Calculated properties

## tetragonal thallium(I) iodide (I4/mmm), substitutional Pb on the Tl site, under +1% of biaxial strain in the (001) plane, 1 in 16
PBE results
calculated largest eigenvalue gap in the neighborhood of the Fermi level: 2.049 eV
calculated energy gap between occupied and unoccupied states: 0.000 eV
experiment: undoped TlI (Cmcm): band gap 2.8 eV